GGA-PBEsol gives Cd2Zn2SeS2Te (#8) a volume per atom of 24.8 A^3/atom.
DFT-LDA gives ZnNiCoZr (#216) (+0.5% uniaxial deformation along [111]) a volume per atom of 13.0 A^3/atom.